Computed values

When NaH2P3O6F6 [Cmc2_1] is calculated with r2SCAN+rVV10, the calculated smallest valence-to-conduction band separation at the same k-point is 6.39 eV. We ran HSE06 hybrid DFT on Cu2MoTe4 [I-42m] and found that its calculated smallest valence-to-conduction band separation at the same k-point is 0.99 eV. We ran r2SCANh on LiScTiO4 [P1] and found that its calculated smallest valence-to-conduction band separation at the same k-point is 4.75 eV and its D_calc is 3.60 g/cc. We ran HSEsol on K2LiAlP2 [Ibam] and found that its calculated smallest valence-to-conduction band separation at the same k-point is 2.99 eV, its D_calc is 2.15 g/cc and its energy relative to the most stable decomposition products is -76 meV/atom. We ran HSE06 hybrid DFT on Cu2MgSiS4 [Pmn21] and found that its calculated smallest valence-to-conduction band separation at the same k-point is 3.11 eV. In the lab, it shows a band gap of 3.2 eV (orthorhombic). When Cu3PS4 [P-43m] is calculated with r2SCANh, the calculated smallest valence-to-conduction band separation at the same k-point is 1.70 eV, the D_calc is 3.14 g/cc and the energy relative to the most stable decomposition products is 199 meV/atom. When Cs2Ag2HfTe4 [C222] is calculated with HSE06 hybrid DFT, the calculated smallest valence-to-conduction band separation at the same k-point is 2.56 eV. When Ge5B2O9Te4 [P1] is calculated with DFT (PBE), the calculated smallest valence-to-conduction band separation at the same k-point is 1.76 eV.